First-principles data

Q: What does HSE06 give for the (10-10) surface plane of MgLaZn (space group P-62m, no. 189) (6.4 Å film)?
A: The calculated VBM–CBM gap is 0.0 eV.

Q: What does r2SCAN give for the (1 1 0) surface plane of Sr3MgIn2 (space group P4/mmm, no. 123) (8.6 Å film)?
A: The density of states N(E) averaged over approximately EF ± 0.2 eV is 0.944 states/eV per atom.